DFT results

The (30-31) surface of Tl4AlBr3Cl4 (space group P63) was studied in r²SCAN+rVV10 (remark: perhaps lowered by a distortion), where its specific surface energy equals 0.20 J m-2.
Within GGA-PBEsol, the (100) surface of BaLaAlTiO6 (space group P4bm) is found to have a valence band maximum below the vacuum level of 5.87 eV.
CaO2 (space group Pa-3, no. 205) was studied in r²SCAN+rVV10, where its net spin moment equals 0.00 μB/atom.
The (011) surface of NaFePt2 (space group Pnma) was studied in r²SCAN, where its specific surface energy equals 1.01 J m-2.
Within r²SCAN, the (10-12) facet of Ti2GaO (space group P63/mmc, no. 194) is found to have an E_vac − EF of 3.55 eV.
The (151) facet of Li7AlNb2O10 (space group P2/c, no. 13) was studied in r²SCAN, where its specific surface energy equals 1.04 J m-2.
Mg2HfO4 (space group P4122, no. 91) was studied in r²SCAN+rVV10, where its D_calc equals 5.98 g/cm^3, its E_compound − E_competing phases equals 63 meV per atom and its cohesion energy equals 6.44 eV per atom.
SrCa2Ni3Ir3 (space group P2, no. 3) was studied in r²SCAN, where its net spin moment equals 0.00 μB/atom.